r²SCAN gives a Cr-for-Ni substitution in infinite-layer LaNiO2 (1 in 8) an electronic DOS in a window of about ±0.4 eV centered on the Fermi energy of 0.088 states/eV per atom, a spin polarization ratio near the Fermi energy of -36.72 % and a net magnetic moment of the simulation cell (spin only) of 2.344 μB. PBEsol+SOC predicts that the (010) surface of Fe2Co2Al7 (space group C2/m) (3.7 Å film) has a calculated energy band gap of 0.0 eV.